Simulation summary

According to HSE, a sheet of Hf4ZrS8Te2 has an electron affinity (EA) of 4.82 eV. According to WC, VMo4 (C2/m) has a density of electronic states g(E) within roughly 0.2 eV on either side of the Fermi level of 0.543 states/eV per atom. According to GGA-PBEsol, the (110) surface plane of MoReS2Te2 (No. 44) (slab thickness = 5.0 Å) has a surface energy of 0.63 J/m2. According to GGA-PBEsol, In2GaAlO6 (indium gallium aluminum oxide) (No. 148) has a bulk elastic modulus of 158 GPa. According to r²SCAN, AgAlTeSe (No. 24) has an electron band mass of 0.16 m₀. At the HSE level, Cd4Zn4S5Te3 (No. 156) shows a calculated electronic gap between occupied and empty levels of 0.630 eV. According to HSE, the (11-20) surface plane of LiHoSe2 (lithium holmium selenide) (No. 166) (slab thickness = 4.0 Å) has an electron affinity (EA) of 2.54 eV. According to r²SCAN, a Zn-on-Al substitution (ZnAl) (site 1 of 4) in Co-Cu-Al compound Co3Cu4Al7 (No. 123) (x_Zn = 7.14%) has a density of electronic states g(E) within roughly 0.4 eV on either side of the Fermi level of 0.255 states/eV per atom, a degree of spin polarisation around E_F of 17.33 % and a maximum spin magnetic moment on a single atom of 0.854 μ_B. According to HSE, the (100) surface plane of KLiS (potassium lithium sulfide) (No. 129) (slab thickness = 8.5 Å) has a VBM depth below vacuum of 4.51 eV. At the MACE-MPA-0 (machine-learned potential) level, Sr3Pd2Ge4 (strontium palladium germanide) (No. 12) shows a heat of formation of -0.69 eV/atom. At the GGA-PBEsol level, the Co-Pt-Ni compound Co2PtNi2 (No. 12) shows a bulk elastic modulus of 241 GPa. At the SCAN level, the (110) surface of zircon-type ScAsO4 (I41/amd) (9.5 Å film) (remark: doubtful: it includes the strain energy of another functional's geometry) shows a surface energy of 1.00 J/m2. According to GGA-PBEsol, the (11-20) surface of CoPd4Ni3 (P3m1) (5.3 Å film) has a surface energy of 2.08 J/m2. At the r²SCAN level, Ba3Sr3BiSb2Cl3 (No. 8) shows a mass density of 4.500 g/cm³, an average nearest-neighbor distance of 3.293 Å, a lattice constant a of 8.498 Å, a b of 14.73 Å, a unit-cell parameter c of 7.803 Å and a conventional unit cell angle β of 111.2 °. According to AM05, the (110) surface plane of Cr-Pd-Au compound CrPd4Au4 (No. 139) (slab thickness = 11.9 Å) (remark: not the ground state) has a magnetic moment per atom of 0.40 μB per atom. At the DFT-LDA level, SrPd2InSi (strontium palladium indium silicide) (No. 129) shows a density of electronic states g(E) within roughly 0.4 eV on either side of the Fermi level of 0.531 states/eV per atom. According to r²SCAN+SOC, the (110) surface plane of Pd-Au-Bi compound Pd2AuBi (No. 225) (slab thickness = 7.0 Å) has a density of electronic states g(E) within roughly 0.2 eV on either side of the Fermi level of 0.411 states/eV per atom. At the HISS+SOC level, the (100) surface plane of In5P3Sb2 (No. 5) (slab thickness = 19.4 Å) shows a calculated smallest valence-to-conduction band gap at the same k-point of 1.451 eV. According to HISS, the (11-20) surface plane of ScZrPSe (No. 160) (slab thickness = 7.3 Å) (remark: doubtful: it includes the strain energy of another functional's geometry) has a surface energy of 1.40 J/m2. According to GGA-PBEsol, In4AlN2As3 (No. 160) has a volume of 21.5 Å³/atom. At the DFT-LDA level, the (100) surface plane of ZrCoGe (zirconium cobalt germanide) (No. 129) (slab thickness = 13.3 Å) (remark: doubtful: it includes the strain energy of another functional's geometry) shows a surface energy of 2.32 J/m2. According to HSE12, Sb substituting for Se (site 7 of 8) in Ta2WMoSe8 (P1) (1 in 16) (remark: doubtful: the cells may differ in a second way, such as a distortion that only some of them made, so their differences needn't come from the stated change) has a density of electronic states g(E) within roughly 0.4 eV on either side of the Fermi level of 0.247 states/eV per atom. At the GGA-PBEsol level, a neutral missing O atom (VO) (next to 1 Mg, 1 Si and 2 Zn) in MgZn3Si2O8 (No. 44) (28-atom supercell) shows a calculated largest spacing between adjacent energy levels near the Fermi level of 1.208 eV and a calculated electronic gap between occupied and empty levels of 1.208 eV. At the r²SCAN+SOC level, Si substituting for C in Hf4GeC2P (P-6m2) (1 in 8) shows a density of electronic states g(E) within roughly 0.4 eV on either side of the Fermi level of 0.314 states/eV per atom.